1. Ta4BC (space group I422): PET-OMAD-S (machine-learned potential) frequency of the lowest Γ-point optical mode (negative values denote imaginary frequencies) 67.07 1/cm
2. antiperovskite Na3OCl: r²SCAN frequency of the lowest Γ-point optical mode (negative values denote imaginary frequencies) 78.37 1/cm, relative permittivity ε_r (electronic contribution, averaged over directions) 2.654, n_∞ (orientational average) 1.629, Δn (n_e − n_o) 0.000
3. HfTiCl8 (space group P2): PBE+D3(BJ) frequency of the lowest Γ-point optical mode (negative values denote imaginary frequencies) 41.77 1/cm, relative permittivity ε_r (electronic contribution, averaged over directions) 3.541
4. Pd4InGe (space group P-6m2): PET-MAD-S 1.6 (machine-learned potential) frequency of the lowest Γ-point optical mode (negative values denote imaginary frequencies) -41.76 1/cm
5. tellurium-I: PBEsol+D3 frequency of the lowest Γ-point optical mode (negative values denote imaginary frequencies) 75.83 1/cm
6. indium oxybromide (InOBr) (space group Pmmn), [010] axis strained by +4.5%, remaining dimensions unchanged: PBE+D3(BJ) frequency of the lowest Γ-point optical mode (negative values denote imaginary frequencies) 47.03 1/cm, relative permittivity ε_r (electronic contribution, averaged over directions) 4.128, n_∞ (orientational average) 2.032
7. ZnTiIr2 (space group Fm-3m), under biaxial strain of -2.4% in the (111) plane: PBE frequency of the lowest Γ-point optical mode (negative values denote imaginary frequencies) 163.0 1/cm
8. Ca2TiSnO6 (space group Pmm2): rigid-ion Morse (force field) (remark: doubtful) frequency of the lowest Γ-point optical mode (negative values denote imaginary frequencies) 72.57 1/cm